DFT results

DD-RSH-CAM gives Sb substituting for P (SbP) (site 2 of 2) in CsSiP2O7F (No. 4) (1-in-8 replacement) a calculated largest energy gap near the Fermi level of 8.863 eV and a calculated gap between the highest occupied and lowest unoccupied levels of 8.863 eV.

HSE06 gives FeAl6Si2 (No. 189) a density of states N(E) averaged over approximately E_F ± 0.4 eV of 0.253 states/eV per atom.

r2SCAN predicts that MoPO4F (No. 15) has a calculated energy band gap of 0.00 eV.

LDA gives TiMoAl6 (No. 123) a density of states N(E) averaged over approximately E_F ± 0.4 eV of 0.407 states/eV per atom.